Computed values

[r2SCAN meta-GGA] FeIr2 (No. 8): mean Bader basin volume (Fe) = 10.0 Å³, mean Bader basin volume (Ir) = 15.5 Å³
[r2SCAN meta-GGA] MgTiO3 (I4/mcm): energy above hull = 271 meV/atom, cohesive energy = 5.95 eV/atom, density = 3.84 g/cm³; vs measured: MgTiO3 (hexagonal, R-3): density = 4 g/cm³ (approximate)